First-principles data

ordered Pb2SnSTe1.5Se0.5 in Cm, No. 8 by DFT-HSE06 (remark: doubtful) -> mh* (harmonic average over directions) 0.132 m0
ordered Hg0.4Zn0.6S0.8Se0.2 in I-4m2, No. 119 by r²SCAN+D3(BJ)-ATM+SOC -> mh* (harmonic average over directions) 0.266 m0
TiMg2SiN4 in Pmn21, No. 31 by MN15-L -> mh* (harmonic average over directions) 1.342 m0
VNICl3 in P-1 by HLE17 (remark: doubtful) -> mh* (harmonic average over directions) 1.978 m0